DFT results

* LiF (Fm-3m), in tension along [100], other stresses relaxed: RPBE true stress at 1% elongation 0.57 GPa, true stress at 2.5% elongation 1.31 GPa, true stress at 5% elongation 2.20 GPa, true stress at 7.5% elongation 2.80 GPa
* cleavage of oxygen from surface-bound CH3O, with CH3 and O both staying adsorbed, on Ni2Al3(10-11) terminated by aluminum: RPBE//rev-vdW-DF2 E_TS − E_IS, with the adsorbed reactant as initial state 1.69 eV